Computed values

We ran DFT (LDA) on In5Sn (10-10) in No. 155 (film thickness 6.6 Å) and found that its work function Φ is 4.00 eV. When PdAu6In2 (001) in No. 12 (film thickness 8.0 Å) is calculated with DFT (LDA), the work function Φ is 5.24 eV. When the (110) surface of ScZrRuGa in P4mm (6.9 Å film) is calculated with DFT-HSE06, the work function Φ is 4.20 eV. When the (100) surface of AgInBi in Immm (6.2 Å film) is calculated with DFT-PBEsol, the work function Φ is 3.95 eV. When YbFe2 (10-10) in No. 194 (film thickness 8.6 Å) is calculated with DFT-r2SCAN, the work function Φ is 2.96 eV. We ran DFT-r2SCAN on Y2IrNi (100) in No. 11 (film thickness 10.4 Å) and found that its work function Φ is 2.82 eV. When Ti2TaSn (110) in No. 123 (film thickness 9.6 Å) is calculated with r²SCAN+rVV10, the work function Φ is 4.60 eV. When the (101) surface of Ti4VGe3 in I4/mcm (4.4 Å film) is calculated with DFT-r2SCAN, the work function Φ is 3.93 eV. When Mg5AgIn4 (110) in No. 123 (film thickness 6.9 Å) is calculated with r²SCAN+SOC, the work function Φ is 3.98 eV. We ran DFT-r2SCAN on a film, in (10-10) orientation, of La3Bi2Se (film thickness ~12 Å, plane indexed on the ordered lattice) and found that its work function Φ is 3.11 eV. When Sr2AgGa (110) in No. 123 (film thickness 10.8 Å) is calculated with AM05, the work function Φ is 1.66 eV. We ran PBEsol+SOC on MnFeAl (100) in No. 129 (film thickness 4.2 Å) and found that its work function Φ is 3.92 eV. When BaCa2Sn (001) in No. 63 (film thickness 18.0 Å) is calculated with DFT-PBEsol, the work function Φ is 2.39 eV. When Rh4Co (11-20) in No. 166 (film thickness 4.0 Å) is calculated with r²SCAN+rVV10, the work function Φ is 4.58 eV. When a film, in (010) orientation, of VMo3 (around 9 Å thick, {110} surface in the parent cubic setting, substitutional Ta on the outermost V sites) is calculated with vdW-DF3-opt2, the work function Φ is 4.91 eV. We ran rev-vdW-DF2 on NbW3Mo (010) in No. 42 (film thickness 6.7 Å) and found that its work function Φ is 5.08 eV. When the (11-20) surface of Ge2Te3 in R-3m (6.1 Å film) is calculated with DFT-PBEsol, the work function Φ is 4.89 eV. When the (100) surface of LaCu2GaGe in P4/nmm (8.4 Å film) is calculated with r²SCAN+SOC, the work function Φ is 3.99 eV. When Nb2Pt3 (001) in No. 71 (film thickness 21.2 Å) is calculated with DFT-r2SCAN, the work function Φ is 5.23 eV. When a (10-10) film of CaMgAu2 (about 9 Å thick (on the ordered crystal's own axes), with Cu for the outermost Au) is calculated with DFT-PBEsol, the work function Φ is 3.15 eV. When Ti2Ru (110) in No. 63 (film thickness 8.9 Å) is calculated with r²SCAN+SOC, the work function Φ is 3.50 eV. When Ta3Mo8 (100) in No. 12 (film thickness 11.3 Å) is calculated with DFT-PBEsol, the work function Φ is 3.79 eV. When AlB2-type MgB2 (10-11) in No. 191 (film thickness 10.6 Å) is calculated with DFT-HSE06, the work function Φ is 3.42 eV. We ran DFT-r2SCAN on the (110) surface of HfTiMnRh in P4mm (10.9 Å film) (remark: doubtful) and found that its work function Φ is 4.22 eV. When V4WRu (100) in No. 65 (film thickness 6.3 Å) is calculated with DFT-HSE06, the work function Φ is 4.80 eV. When BaMg2Si2 (100) in No. 139 (film thickness 13.8 Å) is calculated with HSEsol, the work function Φ is 3.18 eV. When V2WSi6 (001) in No. 21 (film thickness 12.7 Å) is calculated with r²SCAN+rVV10, the work function Φ is 4.17 eV. When a film, in (100) orientation, of Ni2AgSn (film thickness ca. 9 Å, {0001} surface in the underlying hexagonal setting) is calculated with HSE12, the work function Φ is 4.68 eV. We ran r²SCAN+SOC on ZrTi4Ir (010) in No. 12 (film thickness 6.7 Å) and found that its work function Φ is 4.23 eV. We ran rev-vdW-DF2 on La4AsTe3 (10-10) in No. 166 (film thickness 3.8 Å) and found that its work function Φ is 3.31 eV. When WPt5Cu4 (110) in No. 123 (film thickness 7.8 Å) is calculated with DFT-PBEsol, the work function Φ is 5.23 eV. We ran DFT-r2SCAN on ZrPd3 (100) in No. 139 (film thickness 7.9 Å) and found that its work function Φ is 4.15 eV.